Calculated properties

When Ga₃AlN₂Sb₂ (Cmm2) is calculated with r²SCAN, the formation energy is -0.06 eV/atom.